Simulation summary

formula & case & theory & remark & result \\
\hline
a-SiO2 after densification & reaction Si-O + NH3 → Si-NH2 + H-O of one molecule with one Si-O bond, transition state of the reaction at one 1.65 Å bond chosen for a low-energy saddle point, where the Si under attack has 4 O neighbours and the leaving O has 2 Si, its other bond lying at 123° to this one & r2SCAN+rVV10 & the glass is a bond-switching model & imaginary normal-mode frequency with the remainder of the glass matrix immobilized 208 1/cm; distance between the attacked Si and the leaving O 2.51 angstrom; distance between the attacked Si and the N of the molecule 1.80 angstrom; interatomic distance between the reacting molecule's N and the migrating H 1.12 angstrom; distance between the leaving-group oxygen and the transferring hydrogen 1.37 angstrom \\
amorphous Si4O5N2 & reaction Si-O + H2 → Si-H + H-O of one molecule with one Si-O bond, at one 1.69 Å bond picked for a low transition state, with the attacked Si bonded to 3 N and 1 O, and the leaving O to 2 Si at an angle of 94° to the bond, at the transition state & r2SCAN+rVV10 & a learned potential made the glass; other bonds change too & imaginary normal-mode frequency with the remainder of the glass matrix immobilized 706 1/cm; distance between the attacked Si and the leaving O 2.08 angstrom; Si–H attack distance (target atom to the attacking atom of the molecule) 1.67 angstrom; distance between the attacking H of the molecule and the transferred H 0.88 angstrom; distance between the leaving-group oxygen and the transferring hydrogen 1.43 angstrom \\
BPSG with an atomic ratio B:P:Si = 3:2:14 (modeled as Si28B6P4O75) & reaction B-O + CH3OH → B-OCH3 + H-O of one molecule with one B-O bond, one 1.38 Å B–O bond chosen for a low transition state, attacked B bonded to 3 O, leaving O bonded to 1 B and 1 Si at 127° to the bond, at the transition state & r2SCAN+rVV10 & the glass is a bond-switching model & imaginary normal-mode frequency with the remainder of the glass matrix immobilized 1082 1/cm; distance between the attacked B and the leaving O 1.70 angstrom; distance between the attacked B and the O of the molecule 1.52 angstrom; interatomic distance between the reacting molecule's O and the migrating H 1.25 angstrom; distance between the leaving-group oxygen and the transferring hydrogen 1.19 angstrom \\
carbon-doped oxide (SiCOH) with one CH3 for every three Si (amorphous Si30C10O55H30 model) & reaction Si-O + CH3OH → Si-OCH3 + H-O of one molecule with one Si-O bond, at the saddle point for cleaving one typical 1.64 Å bond of a 132° Si–O–Si bridge, attacked Si center with 3 O and 1 C ligands, leaving O linked to 2 Si & r2SCAN+rVV10 & the glass is a bond-switching model & imaginary normal-mode frequency with the remainder of the glass matrix immobilized 824 1/cm; distance between the attacked Si and the leaving O 1.95 angstrom; distance between the attacked Si and the O of the molecule 1.80 angstrom; interatomic distance between the reacting molecule's O and the migrating H 1.14 angstrom; distance between the leaving-group oxygen and the transferring hydrogen 1.27 angstrom \\